DFT results

We ran r²SCAN on the (010) surface of YScInN3 (#59) (slab thickness = 9.4 Å) and found that its ionization potential (IP) is 3.92 eV.